With PBEsol, we obtain for LaN₂ in Fm-3m (remark: doubtful: the cell is unstable against strain in DFT) a c11 of 20.45 GPa, a c12 of 151.3 GPa and a c44 of 32.87 GPa.
Calculations on ScAlO3 in R-3c with r²SCAN (remark: doubtful: the cell is unstable against strain in DFT) yield a c11 of 187.1 GPa, a c12 of 445.8 GPa, a c13 of 95.48 GPa, a c33 of 347.1 GPa and a c44 of 115.6 GPa.
Calculations on BiSc₃O in Pm-3m with vdW-DF2 (remark: doubtful: the cell is unstable against strain in DFT) yield a c11 of 67.22 GPa, a c12 of 87.45 GPa and a c44 of 6.68 GPa.